First-principles data

| compound | case | method | remark | Hirshfeld charge on the Sb atom [e] | Hirshfeld charge on the lone H on the central Sb [e] | Hirshfeld charge on each ethylmethylamido ligand [e] | Hirshfeld spin population on the Sb atom | Hirshfeld spin population on the lone H on the central Sb | Hirshfeld spin population on each ethylmethylamido ligand |
|---|---|---|---|---|---|---|---|---|---|
| gaseous SbH(NEtMe)2⁻ | doublet, anion of: bis(ethylmethylamido)hydridoantimony | ωB97X-D3(BJ) | the ion is at best metastable | 0.04 | -0.09 | -0.47 | 0.64 | 0.01 | 0.17 |